Simulation summary

DFT-PBEsol predicts that the band of the antisymmetric Si-O stretch of O bonded to two Si (one mode per cell) at the reacting site before the step O-SiMe3* + WF6 → O-WF5* + SiMe3F (earlier: SiMe3(NMe2) binds at O-H and loses NMe2 as HNMe2) on α-cristobalite SiO2(101) with 4.9 single silanols per nm² (1.6 nm² cell) has a bond length averaged over the stretching bonds of 1.637 Å.
PBEsol on HSE06 geometries predicts that a Sc-for-Hf substitution next to a Ta-for-Hf substitution in monoclinic HfO$_2$ (space group P2$_1$/c, monoclinic) (charge -1, spin 1/2, about C1 symmetry) has a spin population summed over all Hf atoms of 0.16 electrons, a spin population summed over all O atoms of 0.29 electrons, a spin population summed over all Sc atoms of 0.01 electrons and a spin population summed over all Ta atoms of 0.55 electrons.
DFT (r2SCAN) predicts that vanadium (V, which isn't a vacancy) on Al's site in α-Al2O3 (space group R-3c) (net spin 0 μB at charge +2 and 1 μB at charge +1) (remark: such energies were too low in their lab check) has a vertical optical emission energy, conduction band to defect, charge +2 before capture of 4.87 eV, a vertical excitation energy from the defect level to the CBM, initial charge state +1 of 7.09 eV, a vertical emission energy for radiative hole capture at charge state +1 of 0.06 eV and a vertical photoionization energy for hole emission from charge state +2 of 2.28 eV.